{"formula": "barium iridium silicide BaIr2Si2", "sg": "P21/c", "case": "(001) slab, outermost layer half a layer of Ba, subsurface Ir, Si, Ir, Si, Si, Ir, Si, Ir, 2 Ba and Ir", "xc": "DFT-r2SCAN", "WF [eV]": 2.73}
{"formula": "L21 FeRu2Si(100)", "case": "outermost layer FeSi, subsurface 2 Ru", "xc": "DFT-r2SCAN", "WF [eV]": 3.47}
{"formula": "V2Ru3Zn", "sg": "P4/mmm", "case": "(001) surface, ending in Zn over Ru", "xc": "DFT-r2SCAN", "WF [eV]": 3.64}
{"formula": "barium gold arsenide BaAuAs", "sg": "P63/mmc", "case": "(0001) slab, outermost layer half a layer of Ba, subsurface AuAs", "xc": "r2SCAN+rVV10", "WF [eV]": 1.60}
{"formula": "Ga2SbP", "sg": "I-42d", "case": "(101) surface, ending in Sb over Ga", "xc": "DFT-r2SCAN", "WF [eV]": 4.37}
{"formula": "intermetallic MnIr5Al4(001)", "sg": "P4/mmm", "case": "outermost layer half a layer of Al, subsurface Ir", "xc": "DFT-r2SCAN", "WF [eV]": 4.21}
{"formula": "Y6AsP2Te3(10-1)", "sg": "C2/m", "case": "outermost layer 3 Y, subsurface AsP2Te3", "xc": "r2SCAN+rVV10", "WF [eV]": 3.06}
{"formula": "CrAg6SiO8(101)", "sg": "I41/amd", "case": "outermost layer O, subsurface 2 Ag and 2 O", "xc": "DFT-r2SCAN", "WF [eV]": 5.09}
{"formula": "intermetallic Sc3ZrCu4(100)", "sg": "P4/mmm", "case": "outermost layer 4 Cu, subsurface Sc3Zr", "xc": "DFT-r2SCAN", "WF [eV]": 4.28}
{"formula": "SnCdGeAsP(001)", "sg": "P1", "case": "outermost layer half a layer of Cd, subsurface GeP", "xc": "DFT-r2SCAN", "WF [eV]": 3.92}
{"formula": "vanadium molybdenum antimonide V3Mo3Sb2", "sg": "R32", "case": "(10-11) slab, outermost layer half a layer of V, subsurface VMoSb", "xc": "DFT-r2SCAN", "WF [eV]": 3.98}
{"formula": "ZnAuAg2Mg2Sc2(101)", "sg": "P-4m2", "case": "outermost layer 2 Ag, subsurface 2 Mg", "xc": "DFT-r2SCAN", "WF [eV]": 3.53}
{"formula": "A15 AuZr3(100)", "sg": "Pm-3n", "case": "outermost layer Zr2Au, subsurface Zr", "xc": "DFT-r2SCAN", "WF [eV]": 3.90}
{"formula": "intermetallic SrAgZn(110)", "sg": "Imm2", "case": "outermost layer Ag, subsurface Zn", "xc": "DFT-r2SCAN", "WF [eV]": 3.35}
{"formula": "intermetallic CuAgZn2(001)", "sg": "P4/mmm", "case": "outermost layer half a layer of Ag, subsurface Zn", "xc": "DFT-r2SCAN", "WF [eV]": 4.09}
{"formula": "CePdIn4", "sg": "Cmcm", "case": "(001) surface, ending in half a plane of CePdIn over In", "xc": "DFT-r2SCAN", "WF [eV]": 3.58}
{"formula": "intermetallic La2Ni2In(110)", "sg": "P4/mbm", "case": "outermost layer half a layer of La, subsurface Ni", "xc": "DFT-r2SCAN", "WF [eV]": 3.18}
{"formula": "intermetallic Ca13Al14(10-1)", "sg": "C2/m", "case": "outermost layer 2 Ca, subsurface Ca", "xc": "DFT-r2SCAN", "WF [eV]": 2.71}
{"formula": "Sc3Se2S", "sg": "Immm", "case": "(011) surface, ending in half a plane of Sc over Se", "xc": "DFT-r2SCAN", "WF [eV]": 2.84}
{"formula": "Heusler MnFe2Si(100)", "case": "outermost layer MnSi, subsurface 2 Fe", "xc": "DFT-r2SCAN", "WF [eV]": 3.51}
{"formula": "Zr2CO(10-11)", "sg": "R-3m", "case": "outermost layer Zr, subsurface C", "xc": "DFT-r2SCAN", "WF [eV]": 3.14}
{"formula": "calcium iridium silicide Ca3Ir4Si4", "sg": "I-43m", "case": "(211) slab, outermost layer Si, subsurface 2 Si", "xc": "DFT-r2SCAN", "WF [eV]": 3.90}
{"formula": "intermetallic Ti2Ag(101)", "sg": "I4/mmm", "case": "outermost layer Ti, subsurface Ti", "xc": "DFT-r2SCAN", "WF [eV]": 3.60}
{"formula": "NbPt2Zn", "sg": "P4/mmm", "case": "(100) surface, ending in NbZn over 2 Pt", "xc": "DFT-r2SCAN", "WF [eV]": 3.71}
{"formula": "intermetallic La2RhAl3(0001)", "sg": "P63/mmc", "case": "outermost layer half a layer of Rh, subsurface La", "xc": "DFT-r2SCAN", "WF [eV]": 2.23}
{"formula": "barium indium nitride Ba19In9N9", "sg": "C2/m", "case": "(11-1) slab, outermost layer Ba, subsurface BaIn, Ba and In", "xc": "r2SCAN+rVV10", "WF [eV]": 2.34}
{"formula": "intermetallic SrAu2ZnSn(101)", "sg": "I-4m2", "case": "outermost layer Zn, subsurface Au", "xc": "DFT-r2SCAN", "WF [eV]": 4.19}
{"formula": "barium calcium platinum boride Ba2CaPt7B2", "sg": "R-3m", "case": "(10-11) slab, outermost layer half a layer of Pt, subsurface Ba", "xc": "DFT-r2SCAN", "WF [eV]": 2.65}
{"formula": "ordered CaIn4.5Ga0.5(101)", "sg": "P4/mmm", "case": "outermost layer Ga (out of InGa), subsurface half a layer of In and CaIn", "xc": "DFT-r2SCAN", "WF [eV]": 3.74}
{"formula": "intermetallic Zr5AlSn2(101)", "sg": "I4/mcm", "case": "outermost layer Zr, subsurface Sn", "xc": "DFT-r2SCAN", "WF [eV]": 3.68}
{"formula": "niobium ruthenium germanide Nb2Ru3Ge2", "sg": "R3m", "case": "(10-14) slab, outermost layer half a layer of Ru, subsurface NbGe", "xc": "DFT-r2SCAN", "WF [eV]": 3.84}
{"formula": "intermetallic LaIr3(0001)", "sg": "R-3m", "case": "outermost layer La, subsurface 3 Ir", "xc": "DFT-r2SCAN", "WF [eV]": 1.78}